Calculated properties

With r²SCAN+rVV10, we obtain for MgPbF6 (space group R-3) a DOS effective mass of electrons m_de of 0.82 m₀, an electron effective mass in the lightest direction of 0.78 m₀, a m*_e along the heaviest axis of 0.88 m₀, a hole DOS mass of 26.10 m₀, an effective hole mass m_h* along the direction of smallest mass of 5.98 m₀ and a highest hole effective mass in any crystal direction of 10.72 m₀. Calculations on NbO2I (space group P21/m) with r²SCAN+D4 yield a formation energy per atom of -2.2 eV/atom. Calculations on AcMgI (space group P-3m1) with vdW-DF-cx yield a formation energy per atom of -0.6 eV/atom. With r2SCAN meta-GGA, we obtain for Cr3Si-type trimolybdenum silicide(211) a surface energy of 2.8 J/m2.